gas-phase dissociative ionization e⁻ + Me-amd → CH3NCCH3⁺ + NMe + 2 e⁻, parent molecule: the neutral radical of the N,N'-dimethylacetamidinato ligand by r2SCAN-D4//ωB97X-D3(BJ) (remark: not checked against measurements) -> reaction threshold energy from thermochemistry at 0 K 9.06 eV
gas-phase dissociative electron attachment e⁻ + WCp(CO)2 → W(CO)2 + Cp⁻ by B2GP-PLYP-D3(BJ)//ωB97X-D3(BJ) (remark: not checked against measurements; a ground state's spin is unsure) -> reaction threshold energy from thermochemistry at 0 K 3.11 eV
gas-phase dissociative electron attachment e⁻ + i-C3F7CN → CF3CF(CF2)CN⁻ (much stretched) + F, parent molecule: heptafluoroisobutyronitrile by PBE0-D3(BJ)//ωB97X-D3(BJ) (remark: not checked against measurements) -> reaction threshold energy from thermochemistry at 0 K 2.44 eV
gas-phase dissociative ionization e⁻ + Si(iPr)Cl2 → SiCl2 + iPr⁺ + 2 e⁻ by CCSD(T)//ωB97X-D3(BJ) (remark: not checked against measurements) -> reaction threshold energy from thermochemistry at 0 K 9.18 eV
gas-phase ion-pair formation e⁻ + BMe2(OEt) → BMe2⁺ + OEt⁻ + e⁻ by PBE0-D3(BJ)//ωB97X-D3(BJ) (remark: not checked against measurements) -> reaction threshold energy from thermochemistry at 0 K 10.18 eV
gas-phase negative ion formation via e⁻ + AsF2Cl → AsFCl⁻ + F by r2SCAN-D4//ωB97X-D3(BJ) (remark: not checked against measurements) -> reaction threshold energy from thermochemistry at 0 K 3.40 eV
gas-phase ion-pair formation e⁻ + ZrCl2(NMe2) → ZrCl(NMe2)⁺ + Cl⁻ + e⁻ by CCSD(T)//ωB97X-D3(BJ) (remark: not checked against measurements) -> reaction threshold energy from thermochemistry at 0 K 8.12 eV
the gas-phase dissociative electron attachment e⁻ + Ru(Me-amd)(CO)2 → Ru(CO)2 + Me-amd⁻, Me-amd: N,N'-dimethylacetamidinato by B2GP-PLYP-D3(BJ)//ωB97X-D3(BJ) (remark: not checked against measurements) -> reaction threshold energy from thermochemistry at 0 K 2.25 eV
fragmentation of a free IrO molecule into the Ir⁻ anion and atomic oxygen upon electron capture by PBE0-D3(BJ)//ωB97X-D3(BJ) (remark: not checked against measurements; a ground state's spin is unsure) -> reaction threshold energy from thermochemistry at 0 K 3.16 eV
dissociative attachment process e + GeOBr → O⁻ + GeBr in the gas phase by PBE0-D3(BJ)//ωB97X-D3(BJ) (remark: not checked against measurements) -> reaction threshold energy from thermochemistry at 0 K 2.64 eV
dissociative electron ionisation of an isolated GeHF molecule into GeH⁺, atomic fluorine and 2 outgoing electrons by CCSD(T)//ωB97X-D3(BJ) (remark: not checked against measurements) -> reaction threshold energy from thermochemistry at 0 K 13.05 eV
reaction Fe(CO)3(OH2)(g) + e⁻ → Fe(CO)3⁻(g) + H2O(g) by PBE0-D3(BJ)//ωB97X-D3(BJ) (remark: not checked against measurements; a ground state's spin is unsure) -> reaction threshold energy from thermochemistry at 0 K -0.82 eV
gas-phase dissociative ionization e⁻ + InBr3(thf) → InBr3 + THF⁺ + 2 e⁻, thf: tetrahydrofuran by B2GP-PLYP-D3(BJ)//ωB97X-D3(BJ) (remark: not checked against measurements) -> reaction threshold energy from thermochemistry at 0 K 10.49 eV
the gas-phase dissociative electron attachment e⁻ + SbH2F → SbHF⁻ + H by PBE0-D3(BJ)//ωB97X-D3(BJ) (remark: not checked against measurements) -> reaction threshold energy from thermochemistry at 0 K 1.30 eV
electron-induced dipolar dissociation of gaseous AlH3(PH3) into H⁻ and AlH2(PH3)⁺ by CCSD(T)//ωB97X-D3(BJ) (remark: not checked against measurements) -> reaction threshold energy from thermochemistry at 0 K 8.75 eV
dissociative ionization of gaseous IrHF into IrF + H⁺ + 2 e⁻ by electron impact by r2SCAN-D4//ωB97X-D3(BJ) (remark: not checked against measurements; includes a large, rough spin-orbit shift; a ground state's spin is unsure) -> reaction threshold energy from thermochemistry at 0 K 16.48 eV
dissociative electron attachment to gas-phase In(OH2) giving In⁻ + H2O by ωB97M-V//ωB97X-D3(BJ) (remark: not checked against measurements; an atom's spin-orbit lowering may be too small) -> reaction threshold energy from thermochemistry at 0 K -0.12 eV
gas-phase dissociative electron attachment e⁻ + GaMe(OAc) → GaMe + OAc⁻ by CCSD(T)//ωB97X-D3(BJ) (remark: not checked against measurements) -> reaction threshold energy from thermochemistry at 0 K -0.10 eV
the gas-phase dissociative electron attachment e⁻ + HfCl3(OMe) → HfCl3⁻ + OCH3 by r2SCAN-D4//ωB97X-D3(BJ) (remark: not checked against measurements) -> reaction threshold energy from thermochemistry at 0 K 4.08 eV
the gas-phase ion-pair formation e⁻ + Si(nPr)Cl3 → Si(nPr)Cl2⁺ + Cl⁻ + e⁻ by B2GP-PLYP-D3(BJ)//ωB97X-D3(BJ) (remark: not checked against measurements) -> reaction threshold energy from thermochemistry at 0 K 8.22 eV
the gas-phase dissociative electron attachment e⁻ + TiCp(NMe2)3 → Ti(NMe2)3⁻ + Cp by PBE0-D3(BJ)//ωB97X-D3(BJ) (remark: not checked against measurements; a ground state's spin is unsure) -> reaction threshold energy from thermochemistry at 0 K 3.19 eV
gas-phase reaction e + AlH(NH2)2 → NH2⁺ + AlH(NH2) + 2e by CCSD(T)//ωB97X-D3(BJ) (remark: not checked against measurements) -> reaction threshold energy from thermochemistry at 0 K 15.74 eV
dissociative attachment process e + ScCl3(C2H4) → Cl⁻ + ScCl2(C2H4) in the gas phase by r2SCAN-D4//ωB97X-D3(BJ) (remark: not checked against measurements) -> reaction threshold energy from thermochemistry at 0 K 0.85 eV
the gas-phase dissociative electron attachment e⁻ + COI2 → CI2 + O⁻ by PBE0-D3(BJ)//ωB97X-D3(BJ) (remark: not checked against measurements) -> reaction threshold energy from thermochemistry at 0 K 6.03 eV